Calculated properties

HfO2 (Pca21), interstitial P
functional: DFT (r2SCAN)
distance from the P atom to its nearest neighbour, O (charge +5): 1.69 Å
distance from the P atom to its nearest neighbour, O (charge +3): 1.56 Å
distance from the P atom to its nearest neighbour, O (charge +1): 1.63 Å
distance from the P atom to its nearest neighbour, O (charge -1): 1.70 Å
distance from the P atom to its nearest neighbour, Hf (charge -3): 2.35 Å